First-principles data

DD-PBE0 on HSE06 geometries run on bixbyite In2O3, N substituting for O paired with Mg substituting for In, charge +2, spin 1, on the In site with 6 O at a mean 2.19 Å, about C1 symmetry, nucleus: In with 5 O at 2.10 to 2.18 Å and 1 N at 2.51 Å, 2.51 Å from the atom with the most spin (remark: the isotropic part lacks core polarization) finished: isotropic part of the ¹¹⁵In hyperfine interaction = -6.60 MHz, b(¹¹⁵In) (A∥ = a + 2b) = 6.69 MHz